[rev-vdW-DF2//r²SCAN+rVV10] a-Al2O3 with an OH site density of 7.2 sites/nm², reaction GeCl4 → GeCl3* + Cl*, 1.11 nm² surface unit cell (remark: r2SCAN+rVV10 missed its lab check on barriers; a lower path may exist; one patch of a glass that a learned potential made; the saddle may be that of another motion; the slab has a lower form): saddle-point energy relative to the isolated reactants = 0.12 eV
[optB88-vdW//r²SCAN+rVV10] amorphous Si3N4 with 4.3 NH2 and 4.3 NH per nm², reaction N-[C4H8O]* + Ru(EtCp)(dmpd) → N-Ru(EtCp)* + [C4H8O]dmpd* (Ru(EtCp)(dmpd) = (2,4-dimethylpentadienyl)(ethylcyclopentadienyl)ruthenium) at a full inhibitor layer of butanal (bound by butanal → C4H8O*; 0.9 per nm²), 1.16 nm² cell (remark: not checked against measurements; from a constrained structure, not a true saddle; its edge-sharing tetrahedra may be unusually reactive; one patch of a glass that a learned potential made; the slab has a lower form): saddle-point energy relative to the isolated reactants = 5.08 eV